molybdenum mononitride (MoN) (space group P63/mmc) by MS2 => density of states within about 0.4 eV of the Fermi energy 0.386 states/eV per atom
SrZn3 (space group Pmmn), Mg substituting for Zn (site 1 of 2), 4.17% Mg by DFT (r2SCAN) => density of states within about 0.4 eV of the Fermi energy 0.442 states/eV per atom
Pd2CuSn (space group Pmmm) by MS1 => density of states within about 0.4 eV of the Fermi energy 0.448 states/eV per atom
ZrS (space group P4/nmm), W substituting for Zr, 1 in 16 by HISS => density of states within about 0.4 eV of the Fermi energy 0.371 states/eV per atom
FeB-type hafnium monosilicide (space group Pnma) by MS-PBEl => density of states within about 0.4 eV of the Fermi energy 0.263 states/eV per atom
Sc2Pt9Zn (space group P4/mmm), neutral Pt monovacancy (V_Pt) (site 4 of 4), 24-atom supercell by v2-sregTM => density of states within about 0.4 eV of the Fermi energy 0.658 states/eV per atom
SrRh4Si3 (space group P4/mmm), neutral Sr monovacancy (V_Sr), 32-atom supercell by HISS => density of states within about 0.4 eV of the Fermi energy 0.264 states/eV per atom
Au3CuIn2 (space group P4mm), Ga atom occupying an In lattice site (Ga_In) (next to 6 Au and 4 Cu), 1 of 8 replaced by r2SCAN+SOC => density of states within about 0.4 eV of the Fermi energy 0.322 states/eV per atom
Pt5AgSi (space group P4/mmm), Al substituting for Si, 1 in 4 by hybrid DFT (HSE06) => density of states within about 0.4 eV of the Fermi energy 0.543 states/eV per atom
TaMnNi3Rh3 (space group Amm2) by DFT (r2SCAN) => density of states within about 0.4 eV of the Fermi energy 0.713 states/eV per atom, near-EF spin polarization -6.39 %, largest single-site spin moment (m_max) 3.755 μB, ΔE_mix vs. P4/mmm TaMnRh6 and P4/mmm TaMnNi6 -12.02 meV atom⁻¹
purple plague (AuAl2) by rVV10 (remark: doubtful) => density of states within about 0.4 eV of the Fermi energy 0.342 states/eV per atom
Ta2NbWCo2 (space group Fmm2) by hybrid DFT (HSE06) => density of states within about 0.4 eV of the Fermi energy 0.618 states/eV per atom
MgCuP (space group P63/mmc), Ga atom occupying a Mg lattice site (Ga_Mg), Ga doping level: 25% by DFT-LDA => density of states within about 0.4 eV of the Fermi energy 0.182 states/eV per atom
Ba3Ir4In4 (space group I-42m), neutral In-on-Ir antisite defect (In_Ir), 33-atom supercell by DFT (r2SCAN) => density of states within about 0.4 eV of the Fermi energy 0.612 states/eV per atom
CuAl2-type iron digermanide, Mn atom occupying a Fe lattice site (Mn_Fe), 1 of 8 replaced by hybrid DFT (HSE06) => density of states within about 0.4 eV of the Fermi energy 0.264 states/eV per atom, near-EF spin polarization 19.81 %, total magnetic moment per cell 17.9 μB, largest single-site spin moment (m_max) 3.785 μB
Heusler TiCu2In (space group Fm-3m) by DFT (PBEsol) => density of states within about 0.4 eV of the Fermi energy 0.511 states/eV per atom